Computed values

| Formula | Space group | Functional | Magnetic moment [μB per atom] |
|---|---|---|---|
| Y3Sc2Ga3O12 | P31m | r2SCAN | 0.0 |